Simulation summary

| crystal | symmetry | case | lab value | functional | remark | result |
|---|---|---|---|---|---|---|
| NaCrF$_6$ | Fm-3m | (0 0 1) facet, 8.1 Å thick | - | DFT (PBEsol) | - | average DOS within approximately ±0.2 eV of the Fermi level 0.980 states/eV per atom; spin polarization P close to the Fermi level 100 %; largest local magnetic moment (spin contribution) 0.849 μB |
| Y$_6$BS$_5$ | C2/m | (0 1 0) facet, 11.6 Å thick | - | HISS | - | average DOS within approximately ±0.2 eV of the Fermi level 0.399 states/eV per atom |
| Cu$_2$Al | - | thin (001)-oriented layer, thickness ≈ 11 Å, Sn substituted for the outermost Al | - | HISS | - | average DOS within approximately ±0.2 eV of the Fermi level 0.245 states/eV per atom |
| Heusler DyPd2Sn | - | - | ordered moment = 6.7 μB (L2_1 (Heusler), for Dy) | PBEsol+SOC | - | average DOS within approximately ±0.2 eV of the Fermi level 2.007 states/eV per atom; largest local magnetic moment (spin contribution) 4.587 μB; highest atom-resolved orbital moment m$_L$ in absolute value 2.994 μB |
| La$_3$Pt$_2$Cu$_4$ | - | thin (001)-oriented layer, ~8 Å thick ({10-11} of the parent hexagonal lattice), outermost Cu replaced by Ni | - | vdW-DF | - | average DOS within approximately ±0.2 eV of the Fermi level 0.423 states/eV per atom |
| Y$_2$ZrZn$_3$ | P-3m1 | - | - | DFT (PBEsol) | - | average DOS within approximately ±0.2 eV of the Fermi level 1.044 states/eV per atom; modulus of rigidity (Hill average) 34.85 GPa; aggregate Young's modulus Y (VRH) 91.18 GPa; elastic constant C$_{11}$ 140.3 GPa; elastic constant C$_{12}$ 55.91 GPa; elastic constant C$_{13}$ 43.50 GPa |
| PdCuZnAl | P4mm | (110) surface, 8.6 Å film | - | hybrid DFT (HSE06) | - | average DOS within approximately ±0.2 eV of the Fermi level 0.259 states/eV per atom |
| Y$_3$Au$_2$Ga | P4/mmm | - | - | DFT (PBEsol) | - | average DOS within approximately ±0.2 eV of the Fermi level 0.604 states/eV per atom; modulus of rigidity (Hill average) 35.08 GPa; aggregate Young's modulus Y (VRH) 92.73 GPa; elastic constant C$_{11}$ 124.1 GPa; elastic constant C$_{12}$ 65.49 GPa; elastic constant C$_{13}$ 70.35 GPa |
| YbAl$_3$ (ytterbium trialuminide) | - | thin (311)-oriented layer, thickness ≈ 8 Å, In substituted for the outermost Al | - | DFT (PBEsol) | doubtful | average DOS within approximately ±0.2 eV of the Fermi level 0.916 states/eV per atom |
| CaRuCuSi$_2$ | I-4m2 | (1 0 0) facet, 6.0 Å thick | - | HSE03 | - | average DOS within approximately ±0.2 eV of the Fermi level 0.399 states/eV per atom |
| RbTeF$_6$ | - | thin (11-20)-oriented layer, film thickness ~8 Å, plane indexed on the ordered lattice, Br replacing the outermost F atoms | - | SOGGA | - | average DOS within approximately ±0.2 eV of the Fermi level 0.144 states/eV per atom |
| TaNbMo$_2$ | Cmm2 | (0 1 0) facet, 6.9 Å thick | - | r2SCAN+SOC | - | average DOS within approximately ±0.2 eV of the Fermi level 0.942 states/eV per atom |
| MgNiIn | Pnma | (1 0 0) facet, 4.3 Å thick | - | HSE12s+SOC | doubtful | average DOS within approximately ±0.2 eV of the Fermi level 0.721 states/eV per atom |
| Ti$_2$PdSi$_2$ | P4/mbm | - | - | MS-B86bl | - | average DOS within approximately ±0.2 eV of the Fermi level 0.491 states/eV per atom |
| Mo2P3As | Cm | (010) surface, 6.3 Å film | - | hybrid DFT (HSE06) | - | average DOS within approximately ±0.2 eV of the Fermi level 0.543 states/eV per atom |
| TiSiGe | P2/c | (0 0 1) facet, 6.3 Å thick | - | DFT (LDA) | - | average DOS within approximately ±0.2 eV of the Fermi level 0.525 states/eV per atom |
| AuAl$_8$ | I4/mmm | (0 0 1) facet, 6.0 Å thick | - | DFT (PBEsol) | doubtful | average DOS within approximately ±0.2 eV of the Fermi level 0.385 states/eV per atom |
| Hf$_5$NbRu$_6$ | Immm | (0 0 1) facet, 6.8 Å thick | - | BEEF-vdW | - | average DOS within approximately ±0.2 eV of the Fermi level 0.714 states/eV per atom |
| CrAl | Imma | - | - | DFT (LDA) | - | average DOS within approximately ±0.2 eV of the Fermi level 0.819 states/eV per atom; mean Fermi speed 2.877 10⁵ m/s |
| HfTiCu | I4mm | (1 1 0) facet, 10.7 Å thick | - | HISS | - | average DOS within approximately ±0.2 eV of the Fermi level 0.679 states/eV per atom |
| Ti$_2$InGa | P4/mmm | (1 1 0) facet, 8.1 Å thick | - | DFT (PBEsol) | - | average DOS within approximately ±0.2 eV of the Fermi level 1.080 states/eV per atom |
| Sc$_5$SnTe$_5$ | C2/m | (1 0 0) facet, 12.2 Å thick | - | DFT (PBEsol) | - | average DOS within approximately ±0.2 eV of the Fermi level 0.362 states/eV per atom |
| D019 Ni$_3$Sn | - | (0001) facet, 6.3 Å thick | - | DFT (PBEsol) | - | average DOS within approximately ±0.2 eV of the Fermi level 1.299 states/eV per atom |
| RuRh$_3$ | P6$_3$/mmc | (0001) facet, 8.6 Å thick | - | DFT (r2SCAN) | - | average DOS within approximately ±0.2 eV of the Fermi level 1.466 states/eV per atom |
| Ra$_2$AuO$_3$ | Immm | (0 0 1) facet, 6.7 Å thick | - | DFT (PBEsol) | - | average DOS within approximately ±0.2 eV of the Fermi level 0.070 states/eV per atom |
| Rh5Zn | - | (101) film, about 10 Å thick ({331} on the underlying cubic axes), with Co for the outermost Rh | - | DFT (PBEsol) | - | average DOS within approximately ±0.2 eV of the Fermi level 1.366 states/eV per atom; spin polarization P close to the Fermi level -11.88 %; largest local magnetic moment (spin contribution) 1.959 μB |
| Hf$_4$NbC$_5$ | I4/m | (1 0 0) facet, 10.8 Å thick | - | r2SCAN+SOC | - | average DOS within approximately ±0.2 eV of the Fermi level 0.171 states/eV per atom |
| Ba$_5$O$_4$ | I4/m | (1 0 0) facet, 8.7 Å thick | - | hybrid DFT (HSE06) | - | average DOS within approximately ±0.2 eV of the Fermi level 0.352 states/eV per atom |
| CoCu2Al4 | - | (100) film, about 12 Å thick (on the ordered crystal's own axes) | - | hybrid DFT (HSE06) | - | average DOS within approximately ±0.2 eV of the Fermi level 0.320 states/eV per atom |
| ScPd2Ga | P63/mmc | (10-10) surface, 3.7 Å film | - | DFT (PBEsol) | - | average DOS within approximately ±0.2 eV of the Fermi level 0.676 states/eV per atom |
| Heusler YCu2In | Fm-3m | - | - | DFT (LDA) | - | average DOS within approximately ±0.2 eV of the Fermi level 0.357 states/eV per atom; mean Fermi speed 6.851 10⁵ m/s |
| TiMo$_8$ | C2/m | (1 0 0) facet, 6.0 Å thick | - | DFT (r2SCAN) | - | average DOS within approximately ±0.2 eV of the Fermi level 0.974 states/eV per atom |